crystal & space group & case & theory & volume [Å³/atom] \\
\hline
GeSi$_2$O$_6$ & C222 & biaxially strained by -0.5% in the (001) plane & PBEsol & 14.6 \\